HSE06 + transition-state theory with a kT/h prefactor gives a Si dangling bond back-bonded to three C atoms near the interface of SiO₂ on the polar (0001) and (000-1) faces of 4H-SiC (0.8 Å into the 4H-SiC from interface 1, the Si face, (0001), of 4H-SiC against SiO2, total charge 0, reaction: Si-H → bare Si + H in a nearby bond) (remark: one path at one site in one model; the bonds that change differ from those named; an end point may not be fully relaxed; the path dips below its end; a lower spin state wasn't relaxed; this method missed its lab check) a zero-point-corrected log10 of the reverse reaction rate in s⁻¹ at 125 °C of -10.9 and a zero-point-corrected log10 of the reverse reaction rate in s⁻¹ at 400 °C of -0.9.

RPBE + transition-state theory with a kT/h prefactor gives a regular Al-Sn bond near the interface of amorphous Al2O3 on SnO(001) (0.7 Å into the SnO from interface 1, total charge 0, reaction: Al-Sn + H2O → Al-OH + H-Sn) (remark: one path at one site in one model; an end point may not be fully relaxed; not checked against measurements) a zero-point-corrected log10 of the reverse reaction rate in s⁻¹ at 125 °C of -7.0 and a zero-point-corrected log10 of the reverse reaction rate in s⁻¹ at 400 °C of 1.4.

HISS + transition-state theory with a kT/h prefactor gives a defect-free In-O bonding site near the interface of an a-SiO₂ film on a-InGaZnO₄ (model 2) (0.4 Å into the amorphous SiO2 from interface 1, total charge 0, reaction: In-O + H2O → In-OH + H-O) (remark: one path at one site in one model; the bonds that change differ from those named; an end point may not be fully relaxed; may include a change elsewhere in the stack; not checked against measurements) a zero-point-corrected log10 of the reverse reaction rate in s⁻¹ at 125 °C of 9.8 and a zero-point-corrected log10 of the reverse reaction rate in s⁻¹ at 400 °C of 11.3.

RPBE + transition-state theory with a kT/h prefactor predicts that near-interface V_O in a HfO₂/SiO₂/Si(001) heterostructure (2.6 Å into the amorphous SiO2 from interface 1, the upper (001) face of Si against SiO2, total charge 0, reaction: among the atoms of Si-Si + HF, a step that breaks F-H and forms Hf-O, O-Hf, Si-H and Si-F) (remark: one path at one site in one model; a more direct path may be much lower; not checked against measurements) has a zero-point-corrected log10 of the reverse reaction rate in s⁻¹ at 125 °C of -38.4 and a zero-point-corrected log10 of the reverse reaction rate in s⁻¹ at 400 °C of -17.2.

HISS + transition-state theory with a kT/h prefactor gives O-vacancy defect near the interface of an amorphous Al₂O₃ film on amorphous InGaZn₄O₇ (6.4 Å into the amorphous InGaZn4O7 from interface 1, total charge +1, reaction: H in the O vacancy → the vacancy + H on a nearby anion) (remark: one path at one site in one model; the products have a lower arrangement; not checked against measurements) a zero-point-corrected log10 of the reverse reaction rate in s⁻¹ at 125 °C of -0.6 and a zero-point-corrected log10 of the reverse reaction rate in s⁻¹ at 400 °C of 5.2.

RPBE + transition-state theory with a kT/h prefactor gives dangling bond on a silicon atom with two nitrogen and one oxygen nearest neighbors, in the vicinity of the Si₄O₅N₂/Si(001) interface (1.9 Å into the amorphous Si4O5N2 from interface 1, total charge 0, reaction: Si• + NH3 → Si-NH2 + H) (remark: one path at one site in one model; the bonds that change differ from those named; the released atom ends up bonded, not free; not checked against measurements) a zero-point-corrected log10 of the reverse reaction rate in s⁻¹ at 125 °C of 2.6 and a zero-point-corrected log10 of the reverse reaction rate in s⁻¹ at 400 °C of 7.1.

RPBE + transition-state theory with a kT/h prefactor gives a dangling bond on an N atom bonded to three Ga, near Si₃N₄/polar-GaN interfaces (0.9 Å into the GaN from interface 2, the N face, (000-1), of GaN against Si3N4, total charge 0, reaction: N• + H2 → N-H + H) (remark: one path at one site in one model; the released atom ends up bonded, not free; no saddle lies above both ends; not checked against measurements) a zero-point-corrected log10 of the reverse reaction rate in s⁻¹ at 125 °C of 1.4 and a zero-point-corrected log10 of the reverse reaction rate in s⁻¹ at 400 °C of 6.3.

HISS + transition-state theory with a kT/h prefactor predicts that an N dangling bond (backed by two Si) near the interface of nitrided SiO2 on Si0.75Ge0.25(110) strained to Si (0.3 Å into the amorphous SiO2 from interface 2, total charge +1, reaction: N-H → bare N + H in a nearby bond) (remark: one path at one site in one model; the atom ends bonded to another, not bare; the bonds that change differ from those named; a carrier stays in the bands, so the reacting atoms have another charge; not checked against measurements) has a zero-point-corrected log10 of the reverse reaction rate in s⁻¹ at 125 °C of -20.1 and a zero-point-corrected log10 of the reverse reaction rate in s⁻¹ at 400 °C of -6.4.

RPBE + transition-state theory with a kT/h prefactor gives a dangling bond on a Ga atom back-bonded to two As and one O, near the interface between Al₂O₃ and In₀.₅Ga₀.₅As(001) terminated by cations (0.5 Å into the In0.5Ga0.5As from interface 2, the lower cation-terminated (001) face of In0.5Ga0.5As against Al2O3, total charge 0, reaction: Ga-H + H2O → Ga-OH + H2) (remark: one path at one site in one model; an end point may not be fully relaxed; more than one step, with one saddle converged; the path dips below its end; the products have a lower arrangement; not checked against measurements) a zero-point-corrected log10 of the reverse reaction rate in s⁻¹ at 125 °C of 6.9 and a zero-point-corrected log10 of the reverse reaction rate in s⁻¹ at 400 °C of 9.6.

HSE06 + transition-state theory with a kT/h prefactor predicts that a Si dangling bond (backed by three Si, a model of the Pb1 centre) near the interface of Si(001) surface covered with SiO₂ (0.6 Å into the Si from interface 2, total charge 0, reaction: Si-H + H2O → Si-OH + H2) (remark: one path at one site in one model; the products have a lower arrangement; not checked against measurements) has a zero-point-corrected log10 of the reverse reaction rate in s⁻¹ at 125 °C of -5.9 and a zero-point-corrected log10 of the reverse reaction rate in s⁻¹ at 400 °C of 2.0.

r2SCAN + transition-state theory with a kT/h prefactor predicts that O-vacancy defect near the interface of an amorphous HfO₂ film on amorphous In₂O₃ (0.3 Å into the amorphous In2O3 from interface 2, total charge +1, reaction: H in the O vacancy → the vacancy + H on a nearby anion) (remark: one path at one site in one model; the products have a lower arrangement; not checked against measurements) has a zero-point-corrected log10 of the reverse reaction rate in s⁻¹ at 125 °C of 7.5 and a zero-point-corrected log10 of the reverse reaction rate in s⁻¹ at 400 °C of 9.9.

HSE06 + transition-state theory with a kT/h prefactor predicts that a regular O atom near the interface of amorphous Al2O3 on amorphous InGa3Zn2O8 (0.4 Å into the amorphous Al2O3 from interface 2, total charge +1, reaction: O-H → H on another O, sought towards the channel's middle) (remark: one path at one site in one model; not checked against measurements) has a zero-point-corrected log10 of the reverse reaction rate in s⁻¹ at 125 °C of 2.7 and a zero-point-corrected log10 of the reverse reaction rate in s⁻¹ at 400 °C of 7.1.

RPBE + transition-state theory with a kT/h prefactor gives a dangling bond on an N atom bonded to three Ga, near the Al₂O₃–GaN(0001) interface (1.0 Å into the GaN from interface 2, the N face, (000-1), of GaN against Al2O3, total charge 0, reaction: N• + H2 → N-H + H) (remark: one path at one site in one model; no saddle lies above both ends; not checked against measurements) a zero-point-corrected log10 of the reverse reaction rate in s⁻¹ at 125 °C of 7.0 and a zero-point-corrected log10 of the reverse reaction rate in s⁻¹ at 400 °C of 9.6.

HISS + transition-state theory with a kT/h prefactor predicts that a Si dangling bond (backed by one Ge, one O and one Si) near the interface of HfO₂/SiO₂ on Si₀.₅Ge₀.₅(001) strained to Si (0.4 Å into the Si0.5Ge0.5 from interface 4, the lower (001) face of Si0.5Ge0.5 against SiO2, total charge +1, reaction: Si-H + H on an anion → bare Si + H2) (remark: one path at one site in one model; the same calculation in HSE06 missed its lab check) has a zero-point-corrected log10 of the reverse reaction rate in s⁻¹ at 125 °C of 3.7 and a zero-point-corrected log10 of the reverse reaction rate in s⁻¹ at 400 °C of 7.7.

RPBE + transition-state theory with a kT/h prefactor gives O-vacancy defect near the interface of an amorphous Al₂O₃ film on amorphous In₃GaZn₂O₈ (2.6 Å into the amorphous In3GaZn2O8 from interface 1, total charge 0, reaction: the O vacancy + H2 → 2 H on its cations) (remark: one path at one site in one model; not checked against measurements) a zero-point-corrected log10 of the reverse reaction rate in s⁻¹ at 125 °C of 4.6 and a zero-point-corrected log10 of the reverse reaction rate in s⁻¹ at 400 °C of 8.2.

RPBE + transition-state theory with a kT/h prefactor predicts that a Si dangling bond (backed by three Si, a centre of the Pb family) near the interface of Si(001) surface covered with Si₂N₂O (0.8 Å into the Si from interface 1, total charge 0, reaction: Si• + HF → Si-F + H) (remark: one path at one site in one model; the released atom ends up bonded, not free; an end point may not be fully relaxed; not checked against measurements) has a zero-point-corrected log10 of the reverse reaction rate in s⁻¹ at 125 °C of -5.2 and a zero-point-corrected log10 of the reverse reaction rate in s⁻¹ at 400 °C of 2.4.